Simulation summary

Crystal & Symmetry & Case & Method & Remark & Result \\
\hline
LaZnRhGe2 & I-4m2 & (100) surface, 4.2 Å film & r2SCAN+SOC & - & surface energy γ 1.21 J/m2 \\
Sc2ZnGa & - & (110)-oriented slab, roughly 9 Å in thickness, outermost Ga sites occupied by Au & DFT (PBEsol) & - & mean nearest-neighbour distance 2.795 Å; thickness t measured between outermost atomic centres 7.130 Å; distance from a substituted site to the nearest host atom in the film 2.728 Å \\
ZrTi2V2N5 & #139 & (110) facet, 6.4 Å thick & r2SCAN+rVV10 & doubtful & spin polarization near the Fermi level 3.26 % \\
In3Al2NP4 & Cm & - & B1WC & - & calculated widest band gap in the vicinity of the Fermi level 0.475 eV; calculated HOMO-LUMO energy gap ΔEHL 0.475 eV \\
Ba4Au3Zn & #25 & In incorporated on the Zn sublattice, 1 out of 4 & DFT-LDA & - & DOS near EF (about ±0.4 eV) 0.686 states/eV per atom \\
RbCu2Br3 & #63 & S incorporated on the Br sublattice (4-fold site), 1 out of 12 & r2SCAN meta-GGA & - & substitution energy 0.37 eV \\
Zr2Ti2CrN5 & I4/mmm & (110) surface, 6.6 Å film & HSE06 hybrid DFT & - & DOS near EF (about ±0.2 eV) 0.194 states/eV per atom; spin polarization near the Fermi level -6.77 %; maximum local spin moment 3.264 μB \\
Fe5Al6 & #71 & - & PET-OMat-S (machine-learned potential) & - & bulk modulus 138 GPa \\
FeF2 (iron(II) fluoride) & #60 & (010) facet, 11.5 Å thick & PBEsol+DMFT & not the ground state & largest long-lived d-shell local moment in the paramagnetic state 3.908 μB; maximum equal-time d-shell moment 3.921 μB \\
PtNiAl2 & #119 & Ag incorporated on the Pt sublattice, 1 out of 9 & HSE06 hybrid DFT & doubtful & substitution energy 2.37 eV \\
BaPt2Ga2 & #139 & - & r2SCAN meta-GGA & - & DOS near EF (about ±0.4 eV) 0.512 states/eV per atom \\
ScHI2 & #63 & - & DFT-LDA & doubtful & electron effective mass m* 1.08 m0 \\
In2B5N7 & #8 & - & DFT-LDA & doubtful: it includes the strain energy of another functional's geometry & E_form -0.76 eV/atom \\
Ru2CoCuAl2 & #123 & (110) facet, 6.1 Å thick & HSE06 hybrid DFT & - & calculated band gap 0.00 eV \\
InGa2P2As & #25 & S incorporated on the As sublattice (next to 4 Ga), 1 out of 4 & DFT (PBEsol) & doubtful & substitution energy 0.19 eV \\
AgZn2GaS4 & #121 & (100) facet, 5.5 Å thick & DFT (PBEsol) & - & surface energy γ 0.75 J/m2 \\